DFT results

compound, functional, remark, result
Fm-3m magnesium sulfide (100) deposited on C2/c bismuth vanadate (010), r2SCAN+rVV10, -, separation work 1.05 J m⁻²; shortest nearest-neighbour distance across the interface 2.09 Å; interfacial dipole -0.146 eV
"Fm-3m HfN(100) on I4/mmm Cs2HgO2(001), fit 2", r2SCAN+rVV10, this method failed a lab check: work of separation, separation work 1.95 J m⁻²
I4_1md niobium arsenide (103) deposited on Pnma nickel germanide (101), r2SCAN+rVV10, -, separation work 2.56 J m⁻²; shortest nearest-neighbour distance across the interface 2.25 Å; work function of NbAs minus that of NiGe 0.145 eV
P4_2/nmc hafnium oxide (100) deposited on Ia-3 dysprosium oxide (110), r2SCAN+rVV10, -, separation work 3.31 J m⁻²; shortest nearest-neighbour distance across the interface 2.08 Å; interfacial dipole 1.17 eV